Calculated properties

| Compound | Space group | System | Theory | Remark | Result |
|---|---|---|---|---|---|
| NaNpO4Rb | #107 | - | r2SCAN shifted to the HSE06 gap | - | direct-transition absorption onset at α = 1 × 10⁴ cm⁻¹ 4.57 eV; calculated absorption onset relative to the band gap 0.93 eV; direct-transition absorption onset at α = 10 × 10⁴ cm⁻¹ 4.77 eV; 589 nm absorption coefficient due to k-conserving transitions 0.00 per μm; theoretical maximum power conversion efficiency of a 0.5 μm thick solar cell from direct absorption 0.0 % |
| LaYC4 | C2/m | - | DFT-r2SCAN | - | bulk modulus 106 GPa |
| Dy6Cu16Al7 | Fm-3m | - | DFT-r2SCAN | - | ΔHf -0.41 eV atom⁻¹ |
| IrMg6Rh | #25 | - | DFT-r2SCAN | - | ε2 at 3 eV excluding the intraband (Drude) term 11; ε2 at 5 eV excluding the intraband (Drude) term 4.2 |
| molysite (FeCl3) | R-3 | - | r2SCAN+U+rVV10 | - | electron effective mass in the ab plane 7.9 m0 |
| PtSSe2Y4 | #10 | - | DFT-r2SCAN | - | single-crystal elastic constant C46 16.0 GPa |
| FeKO8Se2 | #12 | - | r2SCAN+U | - | VB1–VB2 splitting in the spin channel of the VBM 0.03 eV |
| ScSnF5 | Immm | - | DFT-r2SCAN | - | bulk modulus 70 GPa |
| AuGaO2 | #166 | - | DFT-HSE06 | - | calculated Eg 1.02 eV |
| Sr2HoCu2GaO7 | Ima2 | - | DFT-HSE06 | 4f levels left out | calculated Eg 2.80 eV |
| O24Sb3V7 | #1 | - | r2SCAN+U | - | net μ_spin (SOC) 2.00 μB per formula unit |
| EuGe3Mg3 | #63 | - | DFT-r2SCAN | - | principal EFG component Vzz at the Eu site -1.17 ×10²¹ V/m²; quadrupole asymmetry parameter for europium 0.66; abs(CQ) for Eu 25.7 MHz; highest NQR transition frequency for Eu 7.18 MHz |
| AsCl6HRb2 | #8 | - | r2SCAN+rVV10 | - | calculated minimum direct band gap 3.74 eV |
| SrCoSn2 | Cmcm | - | DFT-r2SCAN | metallic, and in good metals electrons carry most of the heat | Pugh ratio (K/G) 1.55; longitudinal wave speed cL 3.81 km/s; transverse elastic wave velocity vt 2.24 km/s; Debye sound velocity vD 2.49 km/s; Debye characteristic temperature 258 K; glass limit of κ_lat 0.56 W m⁻¹ K⁻¹ |
| Ir3SnSr2 | #166 | - | DFT-r2SCAN | - | shear modulus μ 49.6 GPa; Young's modulus E 132 GPa; Poisson coefficient 0.33; ρ_calc 11.8 g/cc; bulk modulus 127 GPa; universal anisotropy factor AU 0.22 |
| Nb5Ti | #12 | - | DFT-r2SCAN | - | n(Ti 3d) per atom summed over filled states 2.7; barycentre of the filled part of the Ti 3d band referenced to the Fermi energy -1.28 eV; n(Nb 4d) per atom summed over filled states 4.3; barycentre of the filled part of the Nb 4d band referenced to the Fermi energy -1.64 eV |
| La5Pt3 | #193 | - | DFT-r2SCAN | - | width of the hyperbolic region 0.00 eV; mean interband ε″ (800–2500 nm) 56 |
| ordered Hf0.5Zr0.5NI | #25 | - | r2SCAN+rVV10 | - | hole effective mass along the a axis 0.18 m0; mh* along c 1.4 m0; mh* (∥ b) 1.8 m0 |
| Cl6CrCsPu | #5 | - | r2SCAN+U+rVV10 | - | VB1–VB2 splitting in the spin channel of the VBM 0.08 eV |
| AgAuPdPt | #160 | - | DFT-r2SCAN | - | shear modulus μ 47.8 GPa; Young's modulus E 131 GPa; Poisson coefficient 0.37; ρ_calc 15.6 g/cc; bulk modulus 173 GPa; universal anisotropy factor AU 0.90 |
| Na4Si2S5 | P-1 | - | DFT-r2SCAN | - | calculated Eg 3.67 eV |
| Br6CrKSr | #163 | - | r2SCAN+U+rVV10 | - | net magnetization 0.12 T |
| K3O8SnTl3 | #166 | - | r2SCAN shifted to the HSE06 gap | - | index of refraction at 589 nm for light polarized perpendicular to the c-axis 2.13; refractive index nc at 589 nm 1.96 |
| α-O4SZn | - | - | GW (G0W0 from r2SCAN) | - | calculated minimum direct band gap 7.63 eV; Z_VBM 0.81; quasiparticle weight at the conduction band minimum 0.86; calculated Eg (with SOC) 7.54 eV; calculated minimum direct band gap with spin-orbit coupling 7.63 eV |
| La4PtGa | P21/m | - | DFT-r2SCAN | - | n(La 5d) per atom summed over filled states 2.1; barycentre of the filled part of the La 5d band referenced to the Fermi energy -1.52 eV; n(La 4f) per atom summed over filled states 0.1; barycentre of the filled part of the La 4f band referenced to the Fermi energy -1.48 eV; n(Pt 5d) per atom summed over filled states 8.8; barycentre of the filled part of the Pt 5d band referenced to the Fermi energy -3.68 eV |
| Ti3VPd | Ima2 | - | DFT-r2SCAN | - | V/N 16.1 A^3/atom |
| CuLi2O7P2 | #15 | - | DFT-r2SCAN | - | VB1–VB2 splitting in the spin channel of the VBM 0.26 eV |
| Br4Cl4CrLi5 | #65 | - | r2SCAN+U | - | energy above hull (E_hull) 12 meV/atom; ρ_calc 3.12 g/cc |
| Rh12Si7Y2 | #147 | - | DFT-r2SCAN | - | Fermi-level density of states 0.30 per eV per atom |
| BaCuPSn | #129 | recoil-free γ-ray resonance absorption by tin-119 | r2SCAN+rVV10 | - | chemical isomer shift of tin relative to SnO2 or CaSnO3 2.27 mm/s; Mössbauer quadrupole splitting of tin 0.77 mm/s; principal EFG component Vzz at the Sn site -9.33 ×10²¹ V/m²; quadrupole asymmetry parameter for tin 0.00 |
| Cu6Fe2S8Sn | #115 | - | DFT-r2SCAN | - | n(Cu 3d) per atom summed over filled states 9.7; centre of gravity of the occupied Cu 3d states with respect to the top of the valence band -2.29 eV; n(Fe 3d) per atom summed over filled states 6.5; centre of gravity of the occupied Fe 3d states with respect to the top of the valence band -3.88 eV; n(Sn 5s) per atom summed over filled states 1.2; centre of gravity of the occupied Sn 5s states with respect to the top of the valence band -9.03 eV |
| AgCeCl6Cs | #163 | - | r2SCAN+rVV10 | - | energy above hull (E_hull) 59 meV/atom; cohesive energy (E_coh) 3.75 eV atom⁻¹; ρ_calc 3.12 g/cc |